r²SCAN gives an O atom (bonded to 1 In and 3 Zn; 3.77 Å from the defect) at an O vacancy (charge 0; the missing O was bonded to 1 In and 3 Zn; nearest metals Zn at 1.6 Å, Zn at 1.8 Å, In at 1.9 Å, Zn at 2.5 Å and Ga at 3.3 Å) in amorphous InGaZnO4 (remark: not checked against measurements; a learned potential made the glass; with the core hole its sign may differ) an initial-state contribution to the O 1s binding energy shift from the average over O atoms in the defect-free film of 0.21 eV and an initial-state contribution to the O 1s binding energy shift, referenced to the same atom with no defect present of 0.11 eV.